Formula  System  Method  Solute-to-nearest-Cu distance for the Mg solute [Å]  Solute-to-nearest-Al distance for the Mg solute [Å]  Bader charge on the Mg solute atom [e]  V_Voronoi of the Mg solute [Å³]
Mg-for-Al substitution at the (211) twin boundary in θ-CuAl₂  ground-state solute position, one solute per 0.74 nm² of boundary  r²SCAN  2.58  2.74  1.60  16.0